Simulation summary

| Compound | Case | Method | Remark | Segregation energy from the same defect in bulk CuAl2 (negative if bound) [eV] |
|---|---|---|---|---|
| diffusion of the Al vacancy along the coincidence interface of Al-terminated θ-CuAl2(001) with TiN(001) | matched at 1:4 surface cells, rotated by 0°, TiN strained by 0.3% and 0.3% | r²SCAN | this method missed its lab check; an idealized interface | -0.39 |